Simulation summary

Crystal & Case & Theory & Remark & Ground-state q_Bader(Ru) [e] & Bader charge of Ru with the core hole (hole charge included) [e] \\
\hline
bare, unpassivated (110) RuAl & surface Ru atom (bonded to 6 Al and 4 Ru, and to I of the adsorbate; 0.1 Å above the adsorbate-free surface's top heavy atom; one of 2 alike) beside reacted HI (split into I (on Ru) and H (on Ru)), coverage 1.00 per nm² & r2SCAN on r2SCAN+rVV10 geometries & other products may be lower & -1.63 & -1.49 \\